First-principles data

When the Hf_Si defect near the polar-face SiO₂/4H-SiC interface (2.5 Å into the amorphous SiO2 from interface 2, the C face, (000-1), of 4H-SiC against SiO2, at a site bonded to 1 C + 3 O) is calculated with TASK (remark: one site in one model; one charge is only metastable; includes a wider rearrangement of the stack; its rebonding leaves an atom further out short of a bond; the same calculation in HSE06 missed its lab check), the trap energy ET − EV for the +2/+1 transition, with EV of 4H-SiC is -0.25 eV.